Calculated properties

gaseous RhOI2, name: diiodooxorhodium / ωB97M-V//ωB97X-D3(BJ) / positive-ion energy change on relaxing from the neutral's geometry (ion undergoes rearrangement): -0.37 eV
gaseous CoH(CO)3, name: tricarbonylhydridocobalt / ωB97M-V//ωB97X-D3(BJ) / E(cation, optimized) − E(cation, neutral geometry): -0.32 eV / anion energy change on optimisation from the neutral molecule's geometry: -0.57 eV
gaseous AlMe2(NMe3), name: dimethyl(trimethylamine)aluminium / ωB97M-V//ωB97X-D3(BJ) / E(cation, optimized) − E(cation, neutral geometry): -1.01 eV
gaseous SiF2I2, name: difluorodiiodosilane / ωB97M-V//ωB97X-D3(BJ) / E(cation, optimized) − E(cation, neutral geometry): -0.38 eV
gaseous GeH2(OMe2), name: (dimethyl ether)dihydridogermanium / ωB97M-V//ωB97X-D3(BJ) / E(cation, optimized) − E(cation, neutral geometry): -0.75 eV
gaseous Ti(SH)2, name: bis(sulfanyl)titanium / ωB97M-V//ωB97X-D3(BJ) / E(cation, optimized) − E(cation, neutral geometry): -0.22 eV
gaseous Ru(CO)3(CNMe), name: tricarbonyl(methyl isocyanide)ruthenium / ωB97M-V//ωB97X-D3(BJ) / E(cation, optimized) − E(cation, neutral geometry): -1.08 eV / anion energy change on optimisation from the neutral molecule's geometry: -0.36 eV
gaseous W(OH), name: hydroxotungsten / ωB97M-V//ωB97X-D3(BJ) (remark: a ground state's spin is unsure) / E(cation, optimized) − E(cation, neutral geometry): -0.05 eV / anion energy change on optimisation from the neutral molecule's geometry: -0.14 eV
gaseous MoMe3, name: trimethylmolybdenum / ωB97M-V//ωB97X-D3(BJ) / E(cation, optimized) − E(cation, neutral geometry): -0.22 eV
gaseous GaMe3(AsH3), name: (arsine)trimethylgallium / ωB97M-V//ωB97X-D3(BJ) / E(cation, optimized) − E(cation, neutral geometry): -1.03 eV
gaseous Ti(NMe2)3, name: tris(dimethylamido)titanium / ωB97M-V//ωB97X-D3(BJ) / E(cation, optimized) − E(cation, neutral geometry): -0.33 eV
gaseous TiCpMe2, name: (cyclopentadienyl)dimethyltitanium / ωB97M-V//ωB97X-D3(BJ) / E(cation, optimized) − E(cation, neutral geometry): -0.29 eV / anion energy change on optimisation from the neutral molecule's geometry: -0.29 eV
gaseous In(iPr)3, name: triisopropylindium / ωB97M-V//ωB97X-D3(BJ) / E(cation, optimized) − E(cation, neutral geometry): -0.94 eV
gaseous CuClBr, name: bromochlorocopper / ωB97M-V//ωB97X-D3(BJ) / positive-ion energy change on relaxing from the neutral's geometry (ion undergoes rearrangement): -0.65 eV / anion energy change on optimisation from the neutral molecule's geometry: -0.05 eV
gaseous Ru(iPrCp)2, name: bis(isopropylcyclopentadienyl)ruthenium / ωB97M-V//ωB97X-D3(BJ) / E(cation, optimized) − E(cation, neutral geometry): -0.22 eV
gaseous CaCl2, name: calcium dichloride / ωB97M-V//ωB97X-D3(BJ) / E(cation, optimized) − E(cation, neutral geometry): -1.19 eV / anion energy change on optimisation from the neutral molecule's geometry: -0.22 eV
gaseous Si(OMe), name: methoxosilicon / ωB97M-V//ωB97X-D3(BJ) / E(cation, optimized) − E(cation, neutral geometry): -0.52 eV / anion energy change on optimisation from the neutral molecule's geometry: -0.12 eV
gaseous MgH(NMe2), name: (dimethylamido)hydridomagnesium / ωB97M-V//ωB97X-D3(BJ) / E(cation, optimized) − E(cation, neutral geometry): -0.23 eV
gaseous SnO(OH), name: hydroxooxotin / ωB97M-V//ωB97X-D3(BJ) / positive-ion energy change on relaxing from the neutral's geometry (ion undergoes rearrangement): -1.54 eV / anion energy change on optimisation from the neutral molecule's geometry: -0.33 eV
gaseous In(OEt), name: ethoxoindium / ωB97M-V//ωB97X-D3(BJ) / E(cation, optimized) − E(cation, neutral geometry): -0.35 eV
gaseous HfCl2(OiPr), name: dichloro(isopropoxo)hafnium / ωB97M-V//ωB97X-D3(BJ) / E(cation, optimized) − E(cation, neutral geometry): -0.29 eV / anion energy change on optimisation from the neutral molecule's geometry: -0.03 eV
gaseous ZrEtCl, name: chloro(ethyl)zirconium / ωB97M-V//ωB97X-D3(BJ) (remark: a ground state's spin is unsure) / E(cation, optimized) − E(cation, neutral geometry): -0.11 eV / anion energy change on optimisation from the neutral molecule's geometry: -0.11 eV
gaseous Ta(NEt)H3, name: (ethylimido)trihydridotantalum / ωB97M-V//ωB97X-D3(BJ) / E(cation, optimized) − E(cation, neutral geometry): -0.42 eV / anion energy change on optimisation from the neutral molecule's geometry: -0.20 eV
gaseous InCl(OiPr), name: chloro(isopropoxo)indium / ωB97M-V//ωB97X-D3(BJ) (remark: the ion is at best metastable) / E(cation, optimized) − E(cation, neutral geometry): -0.99 eV